DFT results

crystal; case; theory; remark; result
non-crystalline In–Ga–Zn oxide with [In]:[Ga]:[Zn] = 1:2:1; "O atom (neighbours Ga at 1.84 Å (which has 4 O), Ga at 1.86 Å (4 O), Zn at 1.90 Å (4 O); 2.65 Å from the defect) at an O vacancy holding one H (charge +1; as H on metal; the missing O was bonded to 3 Ga; nearest metals Ga at 1.7 Å, Ga at 2.7 Å, Zn at 3.2 Å, Ga at 3.3 Å and Zn at 3.5 Å)"; HSE06 on r2SCAN geometries; "such values missed their lab check; a learned potential made the glass"; "¹⁷O NMR quadrupolar coupling parameter C_Q 5.99 MHz; EFG tensor asymmetry 0.34"
non-crystalline In–Ga–Zn oxide with [In]:[Ga]:[Zn] = 3:1:1; O atom (bonded to 2 In and 1 Zn at 1.95 to 2.07 Å), melt-quench model no. 4, without defects; LAK on r2SCAN geometries; "such values missed their lab check; a learned potential made the glass"; ¹⁷O NMR quadrupolar coupling parameter C_Q 4.22 MHz